Simulation summary

With GGA-PBE, we obtain for the hafnium manganese arsenide Hf2MnAs2 in Cm, no. 8 (remark: doubtful: it includes the strain energy of another functional's geometry) an energy of mixing from Mn3As2 and Hf3As2 in the C2/m structure of -83.59 meV/atom.